Simulation summary

Compound, Space group, System, lab value, Theory, Formation enthalpy [eV per atom]
CrV2O6, P42nm, -, -, r²SCAN+U, -2.4
LiPd₂Sc, Fm3̄m, -, -, r²SCAN, -0.7
Ge₂O₆Ti, Pmn2₁, -, -, r²SCAN, -2.3
LaSbTe, Pnma, -, -, rev-vdW-DF2, -1.3
PtAlSi, Pnma, -, -, r²SCAN, -0.5
H₆NaReSr₂, Fm3̄m, -, -, r²SCAN, -0.5
CuFNbO₃, P1̄, -, -, r²SCAN, -2.3
CuHg₂Te₄Tl, I4̄2m, -, -, r²SCAN, -0.2
In₃LaY₂, P3̄m1, -, -, PBE, -0.5
As₃Ca₄Na, P1, -, -, r²SCAN, -1.2
Ca₂Mn₃O₈, C2/m, -, -, r²SCAN+U, -2.4
AlLiTe₂, Pna2₁, -, -, r²SCAN+rVV10, -0.8
CoLaSi, I4₁md, -, -, r²SCAN, -0.5
Ac₂S₃, P3̄m1, -, -, r²SCAN+rVV10, -2.5
Os₃Ta₂Y, P4/mmm, -, -, r²SCAN, -0.4
Ba₃In₄Ir₇Zn₄, Cmmm, -, -, r²SCAN, -0.3
C₂CaNNa, Cm, -, -, r²SCAN, -0.4
CaFe₂O₂Se₂, P2₁/c, -, -, r²SCAN, -1.5
KRh₂Sb₂, I4/mmm, non-spin-polarized, -, r²SCAN, -0.6
Cl₆CsTa, C2/c, -, "Cl6CsTa (phase not stated): formation enthalpy -1410 kJ/mol (single crystal, 298 K)", r²SCAN+rVV10, -1.9
La2CeNiO6, P4/mmm, -, -, PBE, -2.9
MnCoB, Fmmm, -, -, PBE, -0.3
4H-BaRhO3, P63/mmc, -, -, PBE, -1.6
NaSbSe₂, P2/c, -, -, r²SCAN+rVV10, -0.8